Computed values

crystal & symmetry & theory & result \\
\hline
RbVBr5 & Imm2 & r2SCAN+U+rVV10 & theoretical least direct gap 1.14 eV \\
SrLaON & P4/mmm & HSE06 & theoretical least direct gap 1.36 eV; theoretical band gap with spin-orbit coupling 1.02 eV; theoretical least direct gap with spin-orbit coupling 1.20 eV \\